{"formula": "zinc-blende gallium arsenide", "sg": "F-43m, #216", "case": "under biaxial strain of +2.4% in the (001) plane, other dimensions fixed", "xc": "PBEsol", "strain-induced change in total energy [meV atom⁻¹]": 12.05, "mean in-plane normal stress in the tension-positive convention [GPa]": 3.351}
{"formula": "γ-titanium aluminide", "case": "biaxial ε∥ = -1.5%, (001) plane", "xc": "MEAM (force field)", "strain-induced change in total energy [meV atom⁻¹]": 2.929, "mean in-plane normal stress in the tension-positive convention [GPa]": -2.042}
{"formula": "zinc-blende ZnSe", "case": "biaxial ε∥ = +1%, (110) plane", "xc": "PET-MAD-S 1.6 (machine-learned potential)", "strain-induced change in total energy [meV atom⁻¹]": 1.760, "mean in-plane normal stress in the tension-positive convention [GPa]": 1.198}
{"formula": "wurtzite zinc oxide", "case": "biaxial ε∥ = +2.4%, (0001) plane", "xc": "SevenNet-l3i5 (machine-learned potential)", "strain-induced change in total energy [meV atom⁻¹]": 8.804, "mean in-plane normal stress in the tension-positive convention [GPa]": 4.639}
{"formula": "wurtzite BeO", "sg": "P63mc", "case": "-1% biaxial strain in the (0001) plane", "xc": "MACE-MPA-0 (machine-learned potential)", "strain-induced change in total energy [meV atom⁻¹]": 2.145, "mean in-plane normal stress in the tension-positive convention [GPa]": -4.980}
{"formula": "beta-lithium aluminide", "case": "uniaxially strained by +2% along [110]", "xc": "PET-OMat-S (machine-learned potential)", "strain-induced change in total energy [meV atom⁻¹]": 1.555, "axial stress under uniaxial loading (tensile positive) [GPa]": 1.543}
{"formula": "trigonal AlBN2", "sg": "P3m1, #156", "case": "biaxial ε∥ = -2.4%, (10-10) plane", "xc": "AM05", "strain-induced change in total energy [meV atom⁻¹]": 17.67, "mean in-plane normal stress in the tension-positive convention [GPa]": -14.65}
{"formula": "α-titanium", "sg": "P6_3/mmc, #194", "case": "biaxial ε∥ = +3%, (0001) plane", "xc": "GFN1-xTB (tight binding)", "strain-induced change in total energy [meV atom⁻¹]": 27.34, "mean in-plane normal stress in the tension-positive convention [GPa]": 6.784}